Computed values

When vanadium on the boron site in c-BN (charge -1, spin 3/2, about C3v symmetry, nucleus: B with 4 N at 1.51 to 1.59 Å, 2.6 Å from the atom with the most spin, mean of 6 alike) is calculated with DFT-HSE06 (remark: in a test radical the isotropic part was over 25% off the all-electron value), the isotropic ¹¹B hyperfine coupling constant is 5.20 MHz and the axial part b of the boron-11 hyperfine tensor (where A∥ = a + 2b) is 1.06 MHz.